Simulation summary

* gas-phase reaction Al(CH3CH(CH2)CH3)2I → AlI + CH3CH(CH3)CH2CH2CH(CH3)CH3: optB88-vdW//PBE0-D3(BJ) (remark: not checked against measurements) reaction enthalpy at 298 K 82.6 kJ/mol
* gas-phase reaction CH3F → CHF + H2: ωB97M(2)//PBE0-D3(BJ) (remark: not checked against measurements) reaction enthalpy at 298 K 388.0 kJ/mol
* gas-phase reaction Mo(EtCp)(CO)2(NO) + H2 → MoH(CO)2(NO) + EtCpH: r²SCAN-D4//PBE0-D3(BJ) (remark: not checked against measurements) reaction enthalpy at 298 K 309.2 kJ/mol
* the gas-phase reaction Al(dmap)I2 → Al(CH3NCH2CH(CH3)O)I2 + CH3, dmap: 1-dimethylamino-2-propoxide: optB88-vdW//PBE0-D3(BJ) (remark: not checked against measurements) reaction enthalpy at 298 K 292.3 kJ/mol
* gas-phase reaction cyclo[C(CH3)(SiH3)CHCHCHCH] → cyclo[C(SiH3)CHCHCHCH] + CH3: ωB97M(2)//PBE0-D3(BJ) (remark: not checked against measurements) reaction enthalpy at 298 K 308.6 kJ/mol
* the gas-phase reaction Bi(OEt)3 → Bi(OH)(OEt)2 + C2H4: ωB97M-V//PBE0-D3(BJ) (remark: not checked against measurements) reaction enthalpy at 298 K 54.1 kJ/mol, Gibbs free energy change of the reaction at 298 K and 1 bar 7 kJ/mol, Gibbs free energy change of the reaction at 500 K and 1 bar -28 kJ/mol, Gibbs free energy change of the reaction at 700 K and 1 bar -62 kJ/mol
* the gas-phase reaction Al(dmap)I2 → Al(CH3)I2 + CH3N(CH3)CH2CHO, dmap: 1-dimethylamino-2-propoxide: PBE0-D3(BJ) (remark: not checked against measurements) reaction enthalpy at 298 K 297.3 kJ/mol, Δ$_r$S(298 K, 1 bar) 235 J/(mol K)
* gas-phase reaction Sn(tBu)Cl3 → SnHCl3 + Me2C=CH2: PBE0-D3(BJ) (remark: not checked against measurements) reaction enthalpy at 298 K 128.0 kJ/mol, entropy change of the reaction at 298 K and 1 bar 176 J/(mol K)